DFT results

| Compound | Symmetry | Case | experimental value | Method | Remark | Result |
|---|---|---|---|---|---|---|
| cubic perovskite LiBaH$_{3}$ | - | - | - | r2SCAN | - | volume 12.8 Å³/atom |
| SmPtGe$_{2}$ | Immm | (103) surface plane | - | r2SCAN | - | surface energy per unit area 1.08 J/m2 |
| WRu$_{5}$Si$_{4}$ | P4/mmm | - | - | PBEsol+DMFT at 600 K with a fixed double counting | - | percentage of magnetic-ion-derived states at the poorer edge of the DMFT gap E$_{g}$, reported as 0 if E$_{g}$ is zero or set by a wide band 0.00 % |
| chalcopyrite MgSiP$_{2}$ | I$\bar{4}$2d | - | - | HSE06's gap, shifted by Allen-Heine-Cardona theory (r²SCAN) and a learned potential's expansion (of a structure that only it relaxed) | - | renormalised energy gap at 300 K based on r2SCAN phonons 1.86 eV |
| Cs2SiO2(OH)2 | P-1 | - | - | r2SCAN | - | bulk elastic modulus 24 GPa |
| Sr2P2S6 | P21/c | - | - | G0W0 from r²SCAN | - | minimum direct band gap E$_{g}$ (G0W0 on r2SCAN) 5.10 eV; lowest direct bandgap relative to the fundamental bandgap (one-shot GW from r2SCAN) 0.00 eV |
| Zr$_{4}$N$_{3}$ | C2/m | - | - | r2SCAN | - | ρ$_{calc}$ 6.97 g/cm3; energy relative to competing phases 1 meV per atom; atomization energy per atom 7.01 eV per atom; N(E$_{F}$) 0.36 per eV per atom |
| Mg3MnNi2 | Fd-3m | - | - | r2SCAN | the magnetic order is undecided | maximum on-site magnetic moment 3.39 μ_B; magnetic polarization J 0.48 T; absolute spin polarisation at the Fermi level 15 %; energy of the lowest non-ferromagnetic order relative to the ferromagnetic state 2 meV per magnetic atom |
| Fe$_{3}$Pt$_{4}$Ag | P4/mmm | - | - | r²SCAN+DMFT at 600 K with a fixed double counting, paramagnetic | - | charge gap of the paramagnetic DMFT solution 0.0 eV; DMFT local moment μ$_{loc}$ (instantaneous) 2.816 μ_B; DMFT persistent local moment 2.58 μ_B |
| Si2C6H18S | C2/c | (100) surface | - | r2SCAN | - | surface energy per unit area 0.02 J/m2 |
| Rh | Fm-3m | - | shear modulus 153 GPa, Young's modulus 372 GPa (fcc) | r2SCAN | - | shear modulus 162 GPa; elastic modulus 409 GPa |
| AlSI | P2$_{1}$/c | - | - | r2SCAN | - | calculated E$_{gap}$ 3.28 eV |
| AgInTe2 | I-42d | - | formation enthalpy -123 kJ/mol | r²SCAN+rVV10 | - | ΔE$_{f}$ -0.33 eV per atom |
| La$_{3}$FeO$_{6}$ | Cmc2$_{1}$ | - | - | r2SCAN | - | ΔE$_{f}$ -3.23 eV per atom |
| HP-Bi2O3 | P31c | - | Bi2O3 (P21/c): formation enthalpy -137.1 kcal/mol (291 K) | HSE06 | - | ΔE$_{f}$ -1.06 eV per atom |
| Y$_{2}$ZrN$_{3}$ | C2/m | - | - | r2SCAN | - | net magnetic moment μ 0.00 Bohr magnetons per atom |
| BaCdS2 | Pnma | (001) surface | - | r2SCAN | - | surface energy per unit area 0.54 J/m2 |
| PuMo$_{2}$Si$_{2}$C | P4/mmm | - | - | r2SCAN | - | net magnetic moment μ 0.00 Bohr magnetons per atom |
| Hg2Cd3SeS4 | Imm2 | (100) surface | - | r2SCAN | - | surface energy per unit area 0.35 J/m2 |
| Ca$_{2}$SnO$_{4}$ | Pbam | - | - | r2SCAN | - | shear modulus 71 GPa; elastic modulus 181 GPa |
| Fe3Rh4Al | P4/mmm | - | - | r2SCAN | - | maximum on-site magnetic moment 3.42 μ_B; magnetic polarization J 1.44 T; absolute spin polarisation at the Fermi level 75 %; energy of the lowest non-ferromagnetic order relative to the ferromagnetic state 21 meV per magnetic atom |
| Ba3Ga3NbSi2O14 | P321 | - | - | HSE06 | - | calculated E$_{gap}$ 5.21 eV |
| Ca$_{3}$InN | Pm$\bar{3}$m | (221) surface plane | - | r2SCAN | - | surface energy per unit area 0.84 J/m2 |
| NaSrAs | P$\bar{6}$2m | - | - | r²SCAN+rVV10 | - | shear modulus 30 GPa; elastic modulus 72 GPa |
| wurtzite-derived MgGeN$_{2}$ | - | - | - | AFQMC on cohesion (with the RPA's size correction) | - | auxiliary-field QMC cohesive energy E$_{coh}$ 4.578 eV per atom; correlation fraction of the cohesive energy (E$_{coh}$^corr/E$_{coh}$) 45 % |
| Nb$_{2}$Cr$_{2}$C$_{3}$ | C2/m | - | - | r2SCAN | - | calculated E$_{gap}$ 0.00 eV |
| AlSiTe$_{3}$ | P$\bar{3}$1m | (10$\bar{1}$3) surface plane | - | r²SCAN+rVV10 | - | surface energy per unit area 0.25 J/m2 |
| AgCuIn$_{2}$S$_{4}$ | I$\bar{4}$2m | - | - | HSE06 | - | calculated E$_{gap}$ 1.15 eV |
| Zr$_{4}$MnCu | I422 | (111) surface plane | - | r2SCAN | - | surface energy per unit area 1.73 J/m2 |
| tetragonal NdCo9Ga4 | I4/mcm | - | - | r2SCAN | - | ΔE$_{f}$ -0.17 eV per atom |
| Zr$_{3}$Fe$_{4}$Sn$_{4}$ | Pnma | (111) surface plane | - | r2SCAN | - | work function φ 4.06 eV |
| fluorite-type PtIn$_{2}$ | - | (331) surface plane | - | r2SCAN | - | surface energy per unit area 0.97 J/m2 |